First-principles data

trigonal Ir3Mg2Sb (space group P-3m1) | DFT-r2SCAN | Drude plasma energy (mean over directions) 3.438 eV | Drude plasma energy (in the basal plane) 3.345 eV | Drude plasma energy (along c) 3.618 eV | resistivity times mean free path, ρλ (mean over directions) 26.86 10⁻¹⁶ Ω m² | resistivity times mean free path, ρλ (in the basal plane) 26.86 10⁻¹⁶ Ω m² | resistivity times mean free path, ρλ (along c) 26.84 10⁻¹⁶ Ω m²
tetragonal AuRhZnZr (space group I-4m2) | DFT-r2SCAN (remark: doubtful: two programs disagree under PBEsol) | Drude plasma energy (mean over directions) 1.949 eV | Drude plasma energy (along c) 1.865 eV | resistivity times mean free path, ρλ (along c) 53.50 10⁻¹⁶ Ω m²